Computed values

PBEsol predicts that a neutral Bi-site vacancy in cubic Li₃Bi (space group Fm3̄m, cubic) (32-atom cell, Li-rich growth conditions) has an energy of formation of 0.87 eV.

PBEsol gives C2 Ta1 Zr1 (space group P4/mmm, tetragonal) a formation energy from the elements of -0.81 eV per atom.

r2SCAN gives Ca2 Ga3 Ge3 H3 Sr1 (space group R3, rhombohedral) a formation energy from the elements of -0.55 eV per atom.

revPBE gives ordered AlP₀.₅As₀.₅ (space group R3m, rhombohedral) a calculated smallest direct gap of 2.295 eV.

PBE gives a (110)-oriented surface of tetragonal zircon BiVO₄ (space group I4₁/amd, tetragonal) (7.8 Å thick layer) an electron affinity (EA) of 5.32 eV.

PET-OMat-S (machine-learned potential) gives a neutral Te vacancy (next to 1 Cd, 2 Mg and 1 Zn) in Mg2CdZnTe4 (space group Cm) (32-atom cell, from the pure elements) an energy of formation of 2.87 eV.

r2SCAN gives a (110)-oriented surface of Co1 Mn1 Sc1 Ta1 (space group P4mm, tetragonal) (10.8 Å thick layer) (remark: doubtful) a surface energy of 2.49 J/m^2.

LDA predicts that Ag replacing Cu in Al2 Cu1 (space group P3̄m1, trigonal) (on 1 of 9 sublattice sites) (remark: doubtful: it includes the strain energy of another functional's geometry) has a substitutional energy of 0.23 eV.

PBE+D3 predicts that a (100)-oriented surface of ordered Mg₀.₆Zn₀.₄O (space group C2/m, monoclinic) (13.1 Å thick layer) has a calculated band-gap energy of 0.00 eV.

PBE predicts that a (100)-oriented surface of Mo1 Si6 W2 (space group Fmmm, orthorhombic) (4.6 Å thick layer) has a work function φ of 4.55 eV.

PBE predicts that Hf2 O8 Si1 Ti1 (space group I4̄m2, tetragonal) has a formation energy from the elements of -3.21 eV per atom.

PBEsol predicts that H replacing O (site 5 of 7) in Mn3 Na2 O7 (space group P1̄, triclinic) (on 1 of 14 sublattice sites) has an a of 6.656 Å, a b lattice parameter of 6.785 Å, a cell parameter along the c axis of 7.534 Å, an average bond length at the dopant site (4 nearest neighbors) of 2.011 Å and an atomic volume change ΔΩ/Ω_0 of 0.152 %.

r2SCAN gives C1 P3 Ta4 (space group Pm3̄m, cubic) a N(E) within ~0.4 eV of E_F of 0.523 states/eV per atom.

LDA gives the (110) surface of zinc-blende GaN (space group F-43m) (9.5 Å film) a VBM depth below vacuum of 6.16 eV. Measurements on GaN (P63mc) find an ionisation energy of 7.5 eV (p-type; sum of electron affinity and band gap).

LAK gives a (0001)-oriented surface of beta-Si₃N₄ (7.3 Å thick layer) an electron affinity (EA) of 3.52 eV. Measurements on Si3N4 (amorphous) find an electron affinity of 2 eV.

PET-OMAD-S+D3(BJ) (machine-learned potential) gives Hf1 S2 Se2 Sn1 (space group Pm, monoclinic) a compression modulus of 43 GPa.